DFT results

In the lab, SnO2 (P42/mnm) shows a band gap of 3.47 eV (298 K). Within HSE06, rutile stannic oxide is found to have a theoretical band gap of 2.9 eV. PtK4P2S8 (P-1, No. 2) was studied in GW (G₀W₀@r²SCAN), where its theoretical band gap equals 4.0 eV.